First-principles data

1. cubic Ge (germanium) (Fd-3m), As_Ge at the (111) intrinsic stacking fault, defect charge 0, associated carrier present (high-doping regime), vs. its site in the bulk: r²SCAN (VASP) (remark: not checked against measurements) relative energy of the site with local hexagonal stacking at a distance of 0.4 Å from the middle of the fault -0.052 eV, relative energy of the site with local hexagonal stacking at a distance of 2.9 Å from the middle of the fault -0.029 eV, site energy at 3.7 Å from the fault center (cubic stacking) -0.037 eV, site energy at 10.3 Å from the fault center (cubic stacking) -0.005 eV
2. cubic Au (gold) (Fm-3m), Ca_Au at the (111) intrinsic stacking fault, vs. its position in the bulk host: PBEsol on rescaled r²SCAN geometries (VASP) (remark: not checked against measurements) relative energy of the site with local hexagonal stacking at a distance of 1.2 Å from the middle of the fault -0.039 eV, site energy at 3.6 Å from the fault center (cubic stacking) -0.021 eV
3. cubic AlSb (aluminium antimonide) (F-43m), Sn_Al at the (111) intrinsic stacking fault, +1 charge state, referenced to the corresponding bulk site on the energetically favored side of the polar fault: HSE06 on r²SCAN geometries (VASP) (remark: not checked against measurements; uncertain by about 0.005 eV from the potential step across the fault) segregation energy in a hexagonally stacked layer 0.5 Å from the fault centre towards the cation face -0.004 eV, site energy at 3.1 Å from the fault center toward the anion face (hexagonal stacking) -0.005 eV
4. cubic GaP (gallium monophosphide) (F-43m), Mg_Ga at the (111) intrinsic stacking fault, -1 charge state, referenced to the corresponding bulk site on the energetically favored side of the polar fault: HSE06 on r²SCAN geometries (VASP) (remark: not checked against measurements; uncertain by about 0.005 eV from the potential step across the fault) segregation energy in a hexagonally stacked layer 0.4 Å from the fault centre towards the cation face -0.048 eV, site energy at 2.8 Å from the fault center toward the anion face (hexagonal stacking) -0.026 eV
5. cubic Al (aluminium) (Fm-3m), Re substituting for Al at the (111) coherent twin boundary, vs. its position in the bulk host: PBEsol on rescaled r²SCAN geometries (VASP) (remark: not checked against measurements; the reference site may not be converged) relative energy of the site with local hexagonal stacking at a distance of 0.0 Å from the middle of the fault -0.024 eV, site energy at 2.3 Å from the fault center (cubic stacking) 0.253 eV
6. InP (F-43m), Y on In's site at the intrinsic stacking fault on (111), charge 0, relative to its site in the bulk: HSE06 on r²SCAN geometries (VASP) (remark: not checked against measurements) segregation energy in a hexagonally stacked layer 0.4 Å from the fault centre towards the cation face -0.091 eV, site energy at 3.0 Å from the fault center toward the anion face (hexagonal stacking) -0.048 eV
7. cubic GaAs (gallium monoarsenide) (F-43m), He interstitial at the (111) coherent twin boundary, a rotation twin, charge 0, relative to its lowest site in the bulk: HSE06 on r²SCAN geometries (VASP) (remark: not checked against measurements) site energy at 0.1 Å from the fault center toward the anion face, next to 3 Ga and 3 As -0.206 eV
8. hexagonal SiC (carborundum) (P63mc), Tl occupying the Si lattice site at a (4,4)-type quadruple Shockley fault lying in the (0001) plane, 4H host, Zhdanov sequence running toward the Si-terminated surface, -1 charge state, energy zero at its bulk hexagonal site on the polar SF's lower-energy side: PBEsol on rescaled r²SCAN geometries (VASP) (remark: not checked against measurements; uncertain by about 0.01 eV from the potential step across the fault) site energy at 0.9 Å from the fault center toward the anion face (hexagonal stacking) 0.115 eV, relative energy of the site with local cubic stacking 1.6 Å from the fault midplane on the cation-face side 0.214 eV